Simulation summary

We ran HSE06 ΔSCF on r2SCAN+rVV10 geometries on an O atom (bonded to 2 O) of intact adsorbed O3 on aminated (001)-oriented monoclinic HfO2 with surface densities of 3.8 nm⁻² for bridging NH2 and 3.8 nm⁻² for bridging OH (coverage = 0.95/nm2) (remark: its lab check passed, but had no case like this; the surface is metastable, as it has a lower form; at best metastable, as a reacted form is lower; a bond of the surface opens; less sure, as electrons probably drifted into a level that the hole pulls down) and found that its O 1s binding energy (referenced to the vacuum level of the adsorbate-free surface, calibrated to one measured line) is 538.84 eV and its O 1s BE shift from the substrate signal is 4.15 eV.
We ran RPBE on rescaled r2SCAN geometries on one P atom captured by the N monovacancy in zirconium nitride (space group Fm-3m, No. 225) (P coordinated by 6 Zr) (remark: not checked against measurements) and found that its vacancy trapping energy of interstitial phosphorus neglecting zero-point energy (positive when trapping is favorable) is 5.39 eV and its energy released when the vacancy captures an interstitial P atom (positive if exothermic, with r²SCAN zero-point correction) is 5.39 eV.
We ran LAK with a full core hole on r2SCAN geometries on an O atom (neighbours Zn at 2.00 Å (which has 4 O), Zn at 2.01 Å (4 O), In at 2.15 Å (6 O), Zn at 2.20 Å (5 O)) in amorphous InZnO_x (In/Zn = 2/1) (quenched sample no. 2, free of defects, convolved with a 1 eV broadening function, energies calibrated on the observed peak of ZnO) (remark: not checked against measurements; a learned potential made the glass) and found that its oxygen K-edge photoabsorption cross section at peak 1 of 4 is 1.07 Mb, its O K-edge XAS intensity at the top of peak 2 of 4 (as a cross section) is 0.74 Mb, its oxygen K-edge X-ray absorption cross section at peak 3 of 4 is 0.50 Mb and its cross section at the 4th of 4 maxima in the O K-edge XANES is 0.38 Mb.
We ran PBEsol on r2SCAN geometries on one impact of a neutral 25 eV Kr atom on initially adsorbate-free p(2×2) asymmetric-dimer Si(100) slab with F added at an areal density of 13.5 nm⁻² (normal-incidence trajectory, lateral offset 0.72 Å from F (1.0 Å above top) and 1.81 Å from Si (0.2 Å below top), T = 0 K, evaluated when the force on the projectile is greatest) (remark: not checked against measurements; one trajectory, not a mean) and found that its potential energy U, with U = 0 for the slab at rest and the projectile infinitely far away is 6.28 eV.
We ran rev-vdW-DF2//r2SCAN+rVV10 on the etch step (*N)SiF3 + HF(g) + HF(g) → *NH + HF(g) + SiF4(g) (HF breaking the last Si-N back bond, with a second HF as the proton's relay; once the site has reacted with 2 HF) on amorphous Si3N4 functionalized with NH2 (4.3/nm²) and NH (4.3/nm²) (four-coordinate Si site, Si-F = 1.57/1.58/1.59 Å and Si-N = 1.68 Å in the initial state, 1.68 Å bond dissociates, 1.16 nm² periodic cell) (remark: not checked against measurements; one patch of a glass that a learned potential made; one site of one small amorphous model; the reference surface relaxed to a lower form; the surface is metastable, as it has a lower form) and found that its rxn energy (sep. reactants → sep. products, best site found) is -0.80 eV.
We ran HSE06 hybrid DFT on B incorporated on the Si sublattice next to B incorporated on the Si sublattice in hafnon (hafnium silicate) (charge -1, spin 1/2, about C1 symmetry, nucleus: O with 1 B at 1.44 Å and 2 Hf at 2.13 to 2.21 Å, 2.48 Å from the atom with the most spin) (remark: this charge is never the stable one) and found that its p-projected spin magnetization within the atom's PAW sphere is 0.043 electrons.
We ran DD-PBE0 on r2SCAN geometries on amorphous TiSi2O6 with one added Ir atom (charge state 0, ground-state site in each structural model, averaged over models) (remark: not checked against measurements; a learned potential made the glass; the glass settled further in some cells) and found that its solution energy (atomic Ir reference) is -2.60 eV.
When F on O's site next to Y on Zr's site in HfZrO4 (space group Pc) (polar orthorhombic phase, Hf and Zr in alternate (001) planes, charge -1, spin 1/2, on the O site with 1 Hf and 2 Zr at a mean 2.11 Å, about C1 symmetry, nucleus: Y with 7 O at 2.14 to 3.05 Å and 1 F at 2.34 Å, part of the defect, 4.01 Å from the atom with the most spin) is calculated with HSE06 hybrid DFT (remark: this charge is never the stable one), the local spin population from Voronoi analysis is 0.000 electrons.
We ran r2SCAN+rVV10 on one Ne atom in non-crystalline GeS2 (static structure, most stable location in one simulation box, center-to-nearest-atom distance in undisturbed glass: 3.22 Å, shortest contact: Ne···S 3.23 Å) (remark: a learned potential made the glass; a lower site may be missing) and found that its rigid-host harmonic ω_max of the guest is 70 1/cm and its rigid-host harmonic frequency ω of guest mode 2 (in descending order of frequency) is 40 1/cm.
When an O vacancy with 2 of its neighboring O swapped for 2 N, near the a-Al2O3/a-InGaZnO4 interface (2.4 Å deep in a-InGaZnO4, measured from interface 1) is calculated with r2SCAN meta-GGA (remark: one site in one model; a metastable level in HSE06; the glass itself may hold the carrier; involves a charge at which two N have bonded as N2 or its anion; a nearby site is lower; a lower state of another sort isn't counted; the defect moves or rebonds away from this site; includes a wider rearrangement of the stack; the same calculation in HSE06 missed its lab check), the trap energy ET − EV for the +3/+2 transition, with respect to the a-InGaZnO4 valence band is 1.48 eV.
When a Hf atom (in C9H17HfN2; bonded to 2 N and 5 C, and to O of the surface) of reacted HfCp(NMe2)3 (split into C9H17HfN2 (on O) and C2H6N (on Sn)) on clean rutile SnO2(110) (coverage = 0.78/nm2) is calculated with r2SCAN ΔSCF on r2SCAN+rVV10 geometries (remark: not checked against measurements; other products may be lower; less sure for a transition metal in a compound), the Hf 4f7/2 core-electron binding energy shift (ΔCEBE) from Hf attached to 3 N and 5 C in gaseous (C5H5)Hf[N(CH3)2]3 is 1.71 eV, the initial-state part of the Hf 4f7/2 shift (relative to Hf bonded to 3 N and 5 C in gaseous HfCp(NMe2)3) is 2.75 eV and the final-state (screening) part of the Hf 4f7/2 shift (relative to Hf bonded to 3 N and 5 C in gaseous HfCp(NMe2)3) is -1.04 eV.
When a Zn atom (bonded to 5 O; 3.70 Å from the defect) at interstitial H (charge +1; as a hydroxyl; nearest metals Ga at 2.6 Å, Ga at 2.6 Å, In at 2.7 Å, Zn at 2.8 Å and Ga at 2.8 Å) in amorphous oxide with a metal composition of In:Ga:Zn = 2:3:1 is calculated with r2SCAN meta-GGA (remark: such values missed their lab check; a learned potential made the glass; includes a lasting rearrangement of the glass), the zinc-67 quadrupolar coupling C_Q is 18.4 MHz and the asymmetry parameter η of the electric field gradient tensor is 0.65.
We ran HSE06 hybrid DFT on Be incorporated on the Al sublattice next to Be incorporated on the Al sublattice in aluminum nitride (charge -1, spin 1/2, about Cs symmetry, nucleus: N with 1 Be at 1.71 Å and 3 Al at 1.88 Å, 3.22 Å from the atom with the most spin) and found that its isotropic ¹⁴N hfcc is 1.83 MHz, its ¹⁴N dipolar HFCC A_dip (A∥ = A_iso + 2A_dip) is 1.08 MHz, its quadrupolar coupling constant CQ for nitrogen-14 is -0.30 MHz, its ηQ is 0.53, its local spin population from Voronoi analysis is 0.018 electrons and its atomic s spin population ρs (PAW sphere) is 0.001 electrons.
When an O atom (of a hydroxyl; neighbours In at 2.18 Å (which has 6 O), In at 2.23 Å (5 O), In at 2.32 Å (5 O); H at 0.998 Å; 1.0 Å from the defect) at interstitial H (charge +1; as a hydroxyl; nearest metals In at 2.6 Å, Ga at 2.7 Å, In at 2.7 Å, In at 2.9 Å and In at 3.0 Å) in amorphous oxide with a metal composition of In:Ga:Zn = 3:1:1 is calculated with LAK with a full core hole on r2SCAN geometries (remark: such values missed their lab check; a learned potential made the glass), the O K-edge XAS onset shift vs. the same atom in the defect-free structure is 2.12 eV and the O K-edge XANES centroid shift (same atom, with defect minus without) is 0.95 eV.
When a C atom (in a molecule with no bond to the surface; bonded to 2 H, N and C; one of 2 alike) of intact adsorbed trimethyl(pyrrolidino)silane on hydroxylated α-Al2O3(0001), with 15.3 bridging OH per nm² (coverage 0.73 per nm²) is calculated with PBEsol ΔSCF on r2SCAN+rVV10 geometries (remark: its lab check passed, but had no case like this), the C 1s binding energy (referenced to the vacuum level of the adsorbate-free surface, calibrated to one measured line) is 290.13 eV.
When the N2 interstitial in amorphous Ga-Zn oxide with a cation ratio of Ga:Zn = 1:2 (averaged over sites lining the voids) is calculated with DD-PBE0 + transition-state theory with r2SCAN prefactors (remark: a learned potential made the glass; not checked against measurements; a lower hop is often missed; one hop doesn't show how mobile it is), the log₁₀(k/s⁻¹) of the lowest-barrier N2 migration hop at 100 °C, q = 0 is -10.0, the log₁₀(k/s⁻¹) of the lowest-barrier N2 migration hop at 250 °C, q = 0 is -3.8 and the log₁₀(k/s⁻¹) of the lowest-barrier N2 migration hop at 400 °C, q = 0 is -0.3.
We ran RPBE on migration of the S interstitial in nickel (space group Fm-3m, No. 225) (ferromagnetic phase, highest saddle-point configuration of the 3D diffusion pathway, 6 Ni in the first shell of S) and found that its lower vibrational energy ħω of S perpendicular to the migration path (host atoms fixed) is 32 meV and its higher vibrational energy ħω of S perpendicular to the migration path (host atoms fixed) is 75 meV.
When a vacancy of Mo beside O on Se's site in free-standing monolayer 2H-MoSe2 is calculated with rev-vdW-DF2 (remark: such values missed their lab check), the double acceptor level (-1/-2) above Ev is 1.78 eV, the double acceptor level (-1/-2) below Ec is -0.28 eV and the (-1/-2) charge transition level relative to the vacuum level is -3.76 eV.
When a shorted capacitor of tetragonal (P42/nmc) Hf0.5Zr0.5O2 (100) between RuAl(110) electrodes (8 cation planes thick, ordered alloy, clamped to the polar phase's lattice, pseudocubic indices, fourfold axis in the plane along the polar phase's long axis, CsCl-type RuAl strained to fit the film, abrupt single-domain model) is calculated with r2SCAN+rVV10 (remark: not checked against measurements), the zero-field out-of-plane polarisation of the structure at the film centre, referenced to the cubic fluorite phase is 0.7 μC/cm², the electric displacement field (D) at the film midplane is 0.8 μC/cm² and the strain normal to the interface at the film's mid-thickness, taking bulk with the same in-plane lattice as zero is 0.1 %.
We ran LAK on r2SCAN geometries on a Zn atom (bonded to 4 O at 1.87 to 2.34 Å) in amorphous GaZnO_x (Ga/Zn = 1/5) (sample 3, generated by quenching, no defect introduced) (remark: such values missed their lab check; a learned potential made the glass) and found that its zinc-67 quadrupolar coupling C_Q is 38.0 MHz.
We ran r2SCAN on HSE06 geometries on Sr incorporated on the Ga sublattice in monoclinic gallium oxide (charge 0, spin 1/2, on the Ga site with 6 O at a mean 2.00 Å, about C1 symmetry, nucleus: Ga with 4 O at 1.82 to 1.86 Å, 2.92 Å from the atom with the most spin) (remark: a lower, rearranged state exists) and found that its e²qQ/h for ⁶⁹Ga is 12.7 MHz and its local spin population from Voronoi analysis is -0.005 electrons.
When an O atom (bonded to 1 In, 1 Ga and 2 Zn; 2.50 Å from the defect) at interstitial H (charge -1; as H on metal; nearest metals Ga at 1.7 Å, Zn at 2.2 Å, In at 2.2 Å, Zn at 2.8 Å and In at 3.1 Å) in amorphous oxide with a metal composition of In:Ga:Zn = 1:1:2 is calculated with LAK on r2SCAN geometries (remark: such values missed their lab check; a learned potential made the glass; usually not the lowest form at this charge), the electric quadrupole coupling constant C_Q of the O-17 nucleus is 2.04 MHz.
When the reaction MoBr* → Mo* + Br* on Si-terminated hexagonal MoSi2(10-11) is calculated with r2SCAN+rVV10//rev-vdW-DF2 (remark: this method puts whole depositions too far uphill; the surface itself rearranges), the energy of reaction with all species adsorbed separately is 0.92 eV.
We ran ωB97M-V/SMD//B3LYP-D4 on the cleavage of the Ge–Si bond by HF in water for the GeH2(SiH3)-SiH3 cluster model of SiGe (2 additional explicit water molecules, 1 M etchant, direct pathway without adduct formation) (remark: this method missed its lab check) and found that its G(reactant complex) − G(separated reactants) at 25 °C is 31.2 kJ/mol, its relative Gibbs energy of the TS at 25 °C (Ge-F formation, Ge-Si cleavage and 3 H transfers, separated reactants = 0) is 190.6 kJ/mol and its free energy of the product complex with respect to the isolated reactants at 25 °C is 14.8 kJ/mol.
When a C atom (bonded to 3 H and C; one of 2 alike) of intact adsorbed HNEt2 on Ir(111) with one fcc-bound O atom per four top-layer Ir atoms (2×2 periodicity) (coverage = 0.98/nm2) is calculated with PBEsol ΔSCF on r2SCAN+rVV10 geometries (remark: its lab check passed, but had no case like this), the C 1s binding energy (referenced to the Fermi level, calibrated to one measured line) is 284.36 eV.
We ran DFT (PBEsol) on rs-SrO (16-f.u. supercell, 4 Sr replaced with Mg) (one SQS supercell, lattice and ions fully relaxed) (remark: not checked against measurements) and found that its formation energy with respect to 0.75 rocksalt SrO + 0.25 rocksalt MgO is 279.1 meV per formula unit.
When a single Pt adatom on monolayer WS2 under 3% of biaxial tension is calculated with transition-state theory on rev-vdW-DF2 with r2SCAN+rVV10's prefactor (remark: the same calculation in r2SCAN+rVV10 missed its lab check on barriers), the single-path hopping rate in the most favourable direction at 25 °C is 59 s⁻¹, the single-path hopping rate in the most favourable direction at 100 °C is 9400 s⁻¹, the single-path hopping rate in the most favourable direction at 250 °C is 3e+06 s⁻¹ and the single-path hopping rate in the most favourable direction at 400 °C is 7.4e+07 s⁻¹.
We ran r2SCAN meta-GGA on an O atom (bonded to 3 Ga; 3.29 Å from the defect) at an O vacancy (charge +2; the missing O was bonded to 1 In and 2 Ga; nearest metals In at 2.3 Å, Ga at 2.5 Å, Ga at 2.9 Å, Ga at 3.1 Å and Ga at 3.3 Å) in amorphous InGaO_x (In/Ga = 1/5) (remark: not checked against measurements; a learned potential made the glass; includes a lasting rearrangement of the glass; without the cell's charged background, about 0.2 eV higher per unit of positive charge; with the core hole its sign may differ) and found that its initial-state chemical shift of the O 1s binding energy from its mean in the defect-free film is 0.03 eV and its initial-state contribution to the O 1s binding energy shift, referenced to the same atom with no defect present is -0.03 eV.
When an O atom (bonded to 2 Ga and 1 Zn; 3.68 Å from the defect) at an O vacancy (charge +2; the missing O was bonded to 3 Ga; nearest metals Ga at 2.1 Å, Ga at 2.1 Å, Ga at 2.6 Å, Ga at 2.8 Å and Zn at 2.9 Å) in amorphous GaZnO_x (Ga/Zn = 2/1) is calculated with r2SCAN meta-GGA (remark: such values missed their lab check; a learned potential made the glass), the electric quadrupole coupling constant C_Q of the O-17 nucleus is -3.53 MHz and the asymmetry parameter η of the electric field gradient tensor is 0.67.
We ran rev-vdW-DF2 on monolayer SnSSe on monolayer PtSe2, Se-Sn-S from the bottom, in the stacking halfway between AbC AcB and AbC BaC (stacking listed bottom to top, anions in uppercase, layers strained to a common in-plane lattice constant) (remark: not checked against measurements; sensitive to the choice of valence shells) and found that its E − E(AbC AcB) is 15.36 meV per unit cell and its van der Waals gap (distance between facing atomic planes) is 3.090 Å.
We ran ωB97X-D3(BJ) on the reactant complex of the gas-phase ligand exchange SiH(CH3)2(N(CH3)2) + Al(CH3)3 → Si(CH3)3(N(CH3)2) + AlH(CH3)2 (in the singlet electronic state) and found that its S_rel (298 K, 1 bar, separated reactants as zero) is -209.6 J/(mol K), its internuclear distance R(N–Al) of the additional bond between the two reactant fragments is 2.08 Å, its order of the additional nitrogen-aluminum bond between the two reacting species from Mayer analysis is 0.42 and its net Hirshfeld charge on the first reactant moiety is 0.33 e.
We ran r2SCAN on r2SCAN+rVV10 geometries on an isolated slab with 5 metal-atom layers built from bulk ferroelectric Pca21 ZrO2 in the (111) orientation (46 Å² surface cell with 4 O chemisorbed on each side in a peroxide configuration, polar along [001]) (remark: not checked against measurements) and found that its E_vac(P+ face) − E_vac(P− face) is -1.09 eV.